Computed values

At the PBEsol (partly with r²SCAN force constants) + T-matrix and Boltzmann transport level, S_C in 4H-SiC (4H polytype, hexagonal C site, neutral charge state, defect concentration 1 × 10²⁰ cm⁻³, orientationally averaged) (remark: the same calculation in r2SCAN missed its lab check; from a small supercell, whose images affect the defect strongly) shows a lattice thermal conductivity at 300 K (with only the defect's mass change) of 339 W/(m K) and a lattice thermal conductivity at 300 K (with only the defect's force-constant change) of 243 W/(m K).
At the r²SCAN + T-matrix and Boltzmann transport level, Mn_Ga in wurtzite GaN [P6_3mc, #186] (1 × 10^20 defects per cm^3, each with charge -1 and 5 unpaired electrons, no scattering by free carriers, mean over crystal directions) (remark: this method missed its lab check on dopants that give free carriers; leaves out scattering by the defect's spin or reorientation) shows a lattice thermal conductivity at 300 K (with only the defect's mass change) of 220 W/(m K).
According to r²SCAN + T-matrix and Boltzmann transport, As_Zn in ZnInGaO4 [R3m, #160] (ordered structure, charge state +3, phonon-carrier scattering neglected, directionally averaged) (remark: this method missed its lab check on dopants that give free carriers; the defect's scattering is probably a little low; the real, disordered material conducts heat much less well) has a lattice thermal conductivity at 300 K (1e17 defects/cm³) of 24.7 W/(m K), a lattice thermal conductivity at 300 K (1e18 defects/cm³) of 24.5 W/(m K), a lattice thermal conductivity at 300 K (1e19 defects/cm³) of 22.9 W/(m K), a lattice thermal conductivity at 300 K (1e20 defects/cm³) of 16.8 W/(m K) and a lattice thermal conductivity at 300 K (1e21 defects/cm³) of 8.91 W/(m K).
According to HSE06 (partly with r²SCAN force constants) + T-matrix and Boltzmann transport, P on N's site in wurtzite AlN [P63mc] (charge +1, 1 unpaired electron, no free-carrier scattering, 1e20 defects/cm³, averaged over directions) (remark: the same calculation in r2SCAN missed its lab check on dopants that give free carriers; the defect's scattering is probably a little low; leaves out scattering by the defect's spin or reorientation) has a lattice thermal conductivity at 300 K (with only the defect's force-constant change) of 133 W/(m K).
At the HSE06 (partly with r²SCAN force constants) + T-matrix and Boltzmann transport level, Ru_C in C [Fd-3m, #227] (neutral point defects, number density 1·10²⁰ cm⁻³) (remark: the same calculation in r2SCAN missed its lab check; from a small supercell, whose images affect the defect strongly) shows a lattice thermal conductivity at 300 K (free paths limited by boundaries to 20 nm) of 64.8 W/(m K), a lattice thermal conductivity at 300 K (free paths limited by boundaries to 100 nm) of 181 W/(m K) and a lattice thermal conductivity at 300 K (free paths limited by boundaries to 1000 nm) of 352 W/(m K).
According to PBEsol (partly with r²SCAN force constants) + T-matrix and Boltzmann transport, Ti_Ga in zinc-blende GaP [F-43m, #216] (defect charge +1, concentration 1e20 cm⁻³, carrier-phonon scattering not included) (remark: the same calculation in r2SCAN missed its lab check on dopants that give free carriers; the defect's scattering is probably a little low; from a small supercell, whose images affect the defect strongly) has a lattice thermal conductivity at 300 K (with only the defect's force-constant change) of 41.3 W/(m K).
According to HSE06 (partly with r²SCAN force constants) + T-matrix and Boltzmann transport, W_In in bixbyite In2O3 [Ia-3, #206] (In position of site symmetry C2, defect charge +3, defect density 1E20/cm³, electron-phonon scattering not included) (remark: the same calculation in r2SCAN missed its lab check on dopants that give free carriers; the defect's scattering is probably a little low) has a lattice thermal conductivity at 300 K (with only the defect's force-constant change) of 10.4 W/(m K).
According to PBEsol (partly with r²SCAN force constants) + T-matrix and Boltzmann transport, Er_Si in beta-Si3N4 (defect charge -1, concentration 1e20 cm⁻³, carrier-phonon scattering not included) (remark: the same calculation in r2SCAN missed its lab check on dopants that give free carriers; the defect's scattering is probably a little low; this method makes the pure crystal's conductivity far too high) has a lattice thermal conductivity at 300 K (perpendicular to c) of 32.0 W/(m K) and a lattice thermal conductivity at 300 K (along c) of 61.4 W/(m K).
At the PBEsol (partly with r²SCAN force constants) + T-matrix and Boltzmann transport level, Sn_Ga in β-Ga2O3 [C2/m, #12] (octahedral Ga site, +1 charge state, free-carrier scattering neglected, directionally averaged) (remark: the same calculation in r2SCAN missed its lab check on dopants that give free carriers; the defect's scattering is probably a little low) shows a lattice thermal conductivity at 300 K (1e17 defects/cm³) of 17.0 W/(m K), a lattice thermal conductivity at 300 K (1e18 defects/cm³) of 17.0 W/(m K), a lattice thermal conductivity at 300 K (1e19 defects/cm³) of 16.9 W/(m K), a lattice thermal conductivity at 300 K (1e20 defects/cm³) of 16.0 W/(m K) and a lattice thermal conductivity at 300 K (1e21 defects/cm³) of 11.7 W/(m K).
According to PBEsol (partly with r²SCAN force constants) + T-matrix and Boltzmann transport, Sn_Zn in B4 ZnO (+2 charge state, 1 × 10²⁰ defects per cm³, excluding scattering by free carriers, isotropic average) (remark: the same calculation in r2SCAN missed its lab check on dopants that give free carriers; the defect's scattering is probably a little low; the change in the bonds probably reaches beyond the atoms calculated) has a lattice thermal conductivity at 300 K (with only the defect's force-constant change) of 35.5 W/(m K).
According to r²SCAN + T-matrix and Boltzmann transport, I on Si's site in diamond cubic Si [Fd-3m] (charge +1, no free-carrier scattering, 1e20 defects/cm³) (remark: this method missed its lab check on dopants that give free carriers; rough, as its electronic state depends on the k-points) has a lattice thermal conductivity at 300 K (with only the defect's mass change) of 73.5 W/(m K) and a lattice thermal conductivity at 300 K (with only the defect's force-constant change) of 72.9 W/(m K).